Computed values

| compound | method | smallest cross-interface atomic separation [angstrom] | interface dipole [eV] |
|---|---|---|---|
| 3C-Ag (100) deposited on cubic BaZrO3 (100) | r2SCAN+rVV10 | 2.50 | 1.27 |